Calculated properties

Within r2SCAN+rVV10 with HSE06 band edges, Mg on Cu's site in Cu2InGaTe2Se2 [C2] (site 2b at 0 0.27 0.5, in the growth that favours it most) is found to have a ΔH$_{f}$ (E$_{F}$ = E$_{VBM}$ + E$_{g}$/2) of 0.58 eV.
Li on Sr's site in Sr4SbAsO [I4mm] (site 4b at 0 0.5 0.16, in the growth that favours it most) was studied in r2SCAN+rVV10 with HSE06 band edges (remark: further charges may be stable), where its ΔH$_{f}$ (E$_{F}$ = E$_{VBM}$ + E$_{g}$/2) equals 0.46 eV.
Within r2SCAN+rVV10 with HSE06 band edges, a tellurium vacancy in Sc$_{2}$Te$_{3}$ (scandium(III) telluride) [Fddd] (32h site at (0.12, 0.37, 0.54), under the most favorable growth conditions for the defect) (remark: further charges may be stable) is found to have a ΔH$_{f}$ (E$_{F}$ = E$_{VBM}$ + E$_{g}$/2) of 1.80 eV.
Within r2SCAN+rVV10 with HSE06 band edges, a silicon atom occupying a phosphorus lattice site in ordered InAs$_{0.25}$P$_{0.75}$ [Amm2] (2b site (0.5, 0, 0.37), under growth conditions most favorable to the defect) is found to have a ΔH$_{f}$ (E$_{F}$ = E$_{VBM}$ + E$_{g}$/2) of 0.94 eV.
Within r2SCAN with HSE06 band edges, a strontium vacancy in Sr$_{3}$B$_{6}$O$_{11}$F$_{2}$ [P2$_{1}$] (Wyckoff site 2a, (x, y, z) = (0.44, 0.64, 0.47), atomic chemical potentials minimizing the defect formation energy) is found to have a ΔH$_{f}$ (E$_{F}$ = E$_{VBM}$ + E$_{g}$/2) of 0.90 eV.
A silicon atom occupying a gallium lattice site in Ag$_{2}$GaBO$_{4}$ [I$\bar{4}$] (host decomposition products as atomic reservoirs) was studied in r2SCAN with HSE06 band edges, where its ΔH$_{f}$ (E$_{F}$ = E$_{VBM}$ + E$_{g}$/2) equals 0.12 eV.
Within r2SCAN with HSE06 band edges, a sulfur atom occupying a phosphorus lattice site in BaSi$_{2}$P$_{2}$ [P4$_{2}$mc] (growth conditions giving the lowest defect formation energy) (remark: further charges may be stable) is found to have a ΔH$_{f}$ (E$_{F}$ = E$_{VBM}$ + E$_{g}$/2) of 1.13 eV.
Within r2SCAN with HSE06 band edges, V vacancy in CaBi6V4O20 [P-1] (site 2i at 0.06 0.27 0.76, in the growth that favours it most) is found to have a ΔH$_{f}$ (E$_{F}$ = E$_{VBM}$ + E$_{g}$/2) of 3.47 eV.
A terbium atom occupying a lithium lattice site in lithium rhenium oxide Li$_{5}$ReO$_{6}$ [C2/m] (4g position, fractional coordinates 0, 0.32, 0, growth environment where the defect forms most readily) was studied in r2SCAN with HSE06 band edges (remark: further charges may be stable), where its ΔH$_{f}$ (E$_{F}$ = E$_{VBM}$ + E$_{g}$/2) equals -1.35 eV.
A zinc vacancy in ordered Hg$_{0.5}$Cd$_{0.25}$Zn$_{0.25}$S [I$\bar{4}$2m] (growth conditions giving the lowest defect formation energy) was studied in r2SCAN with HSE06 band edges, where its ΔH$_{f}$ (E$_{F}$ = E$_{VBM}$ + E$_{g}$/2) equals 1.70 eV.
Interstitial arsenic in As$_{2}$SO$_{6}$ [P2$_{1}$2$_{1}$2] (growth conditions giving the lowest defect formation energy) was studied in r2SCAN+rVV10 with HSE06 band edges (remark: further charges may be stable), where its ΔH$_{f}$ (E$_{F}$ = E$_{VBM}$ + E$_{g}$/2) equals 3.18 eV.
Within r2SCAN with HSE06 band edges, a hydrogen interstitial defect in La$_{3}$Mo$_{4}$O$_{16}$F [P$\bar{1}$] (growth conditions giving the lowest defect formation energy) is found to have a ΔH$_{f}$ (E$_{F}$ = E$_{VBM}$ + E$_{g}$/2) of 0.07 eV.
Within r2SCAN with HSE06 band edges, a lithium interstitial defect in Sc$_{2}$S$_{3}$ (scandium(III) sulfide) [P$\bar{1}$] (growth conditions giving the lowest defect formation energy) is found to have a ΔH$_{f}$ (E$_{F}$ = E$_{VBM}$ + E$_{g}$/2) of -0.68 eV.
Within r2SCAN with HSE06 band edges, a chromium atom occupying a silicon lattice site in zinc blende Ge$_{0.5}$Si$_{0.5}$ (growth conditions giving the lowest defect formation energy) (remark: further charges may be stable) is found to have a ΔH$_{f}$ (E$_{F}$ = E$_{VBM}$ + E$_{g}$/2) of 2.72 eV.
Within r2SCAN with HSE06 band edges, Si on Ga's site in K2LiGaF6 [Fm-3m] (in the growth that favours it most) (remark: further charges may be stable) is found to have a ΔH$_{f}$ (E$_{F}$ = E$_{VBM}$ + E$_{g}$/2) of -1.13 eV.
An indium vacancy in CuInSeS [Cc] (growth conditions giving the lowest defect formation energy) was studied in r2SCAN with HSE06 band edges (remark: further charges may be stable), where its ΔH$_{f}$ (E$_{F}$ = E$_{VBM}$ + E$_{g}$/2) equals 2.25 eV.